{"compound": "amorphous InGaO_x (In/Ga = 1/1)", "system": "O atom (bonded to 1 In and 2 Ga; 3.30 Å from the defect) at an O vacancy (charge +2; the missing O was bonded to 2 In and 1 Ga; nearest metals In at 2.1 Å, In at 2.7 Å, Ga at 3.0 Å, Ga at 3.0 Å and Ga at 3.2 Å)", "method": "r2SCAN", "remark": "not checked against measurements; a learned potential made the glass; includes a lasting rearrangement of the glass; without the cell's charged background, about 0.2 eV higher per unit of positive charge; with the core hole its sign may differ", "O 1s XPS binding energy shift (initial-state approximation) referenced to the mean of all O sites in the defect-free film [eV]": 0.28, "O 1s binding energy shift in the initial-state approximation, relative to the same atom without the defect [eV]": 0.21}
{"compound": "amorphous In-Ga-Zn oxide (In:Ga:Zn = 2:1:3)", "system": "O atom (bonded to 1 Ga and 3 Zn; 3.59 Å from the defect) at an O vacancy holding two H (charge +2; as one H on metal and a hydroxyl; the missing O was bonded to 3 In and 1 Zn; nearest metals In at 2.1 Å, In at 2.1 Å, Zn at 2.5 Å, In at 2.6 Å and Zn at 3.2 Å)", "method": "r2SCAN", "remark": "not checked against measurements; a learned potential made the glass; without the cell's charged background, about 0.2 eV higher per unit of positive charge; with the core hole its sign may differ", "O 1s XPS binding energy shift (initial-state approximation) referenced to the mean of all O sites in the defect-free film [eV]": 0.59, "O 1s binding energy shift in the initial-state approximation, relative to the same atom without the defect [eV]": -0.01}
{"compound": "amorphous mixed oxide of indium, gallium and zinc in the atomic proportions 2:3:1", "system": "O atom (bonded to 3 Ga; 3.49 Å from the defect) at an O vacancy holding one H (charge -1; as H on metal; the missing O was bonded to 1 In, 2 Ga and 1 Zn; nearest metals In at 1.6 Å, Ga at 2.0 Å, Ga at 2.1 Å, Zn at 2.7 Å and Ga at 3.5 Å)", "method": "r2SCAN", "remark": "not checked against measurements; a learned potential made the glass; it may ionize in a larger cell; metals trap two of the electrons, and in HSE06 such forms are almost never as stable as charge +1; without the cell's charged background, about 0.2 eV higher per unit of positive charge; with the core hole its sign may differ", "O 1s XPS binding energy shift (initial-state approximation) referenced to the mean of all O sites in the defect-free film [eV]": -0.06, "O 1s binding energy shift in the initial-state approximation, relative to the same atom without the defect [eV]": -0.04}
{"compound": "amorphous GaZnO_x (Ga/Zn = 1/1)", "system": "O atom (bonded to 2 Ga and 2 Zn; 4.00 Å from the defect) at interstitial H (charge +1; as a hydroxyl; nearest metals Zn at 2.4 Å, Zn at 2.5 Å, Zn at 2.5 Å, Ga at 3.0 Å and Zn at 3.0 Å)", "method": "r2SCAN", "remark": "not checked against measurements; a learned potential made the glass; without the cell's charged background, about 0.2 eV higher per unit of positive charge; with the core hole its sign may differ", "O 1s XPS binding energy shift (initial-state approximation) referenced to the mean of all O sites in the defect-free film [eV]": 0.53, "O 1s binding energy shift in the initial-state approximation, relative to the same atom without the defect [eV]": 0.10}